Computed values

We ran DFT-LDA on the yttrium scandium indium nitride YScInN3 in P3m1, no. 156 and found that its calculated E_gap is 1.06 eV.
We ran HSE06 hybrid DFT on Ba4PoTe3 in Pm-3m, no. 221 (under biaxial strain of +2.4% in the (001) plane, other dimensions fixed) and found that its calculated E_gap is 2.31 eV.
We ran DFT (PBEsol) on AgCa2O6I in R3, no. 146 and found that its electron band mass is 0.49 m_e.
We ran HSE06 hybrid DFT on the calcium palladium aluminum silicide CaPdAlSi2 in I-4m2, no. 119 (+2.4% isotropic strain within the (100) plane) and found that its lowest zone-centre optic mode frequency (negative when imaginary) is 73.47 cm^-1.